{"compound": "orthorhombic Cu2Pd3Ge", "space_group": "Cmmm", "system": "-2% [010] uniaxial strain", "method": "PBEsol", "softest optical mode frequency at q = 0 (negative if unstable) [cm⁻¹]": 95.76}
{"compound": "trigonal AlB2P3", "space_group": "P3m1", "system": "-1.5% [0001] uniaxial strain", "method": "HSEsol", "computed VBM–CBM gap [eV]": 0.90}
{"compound": "tetragonal MgB2C2", "space_group": "I4/mcm", "method": "r2SCAN", "direction-averaged hole mass mh (harmonic mean) [m0]": 0.373}
{"compound": "tetragonal Zn4Au3Pd", "space_group": "P4/mmm", "method": "HISS", "computed VBM–CBM gap [eV]": 0.00}